With learned potential, on a structure that it relaxed and DFT didn't, we obtain for the Mn₆NdGe₆ (011) surface (space group Amm2) (slab: large) a MLIP adsorption energy of N (MLIP-relaxed structure, no DFT relaxation) of -1.18 eV, a MLIP adsorption energy of O (MLIP-relaxed structure, no DFT relaxation) of -1.16 eV and a ΔΔE_ads(N − O) with both relaxation and energies from a machine-learning interatomic potential and no DFT relaxation of -0.017 eV.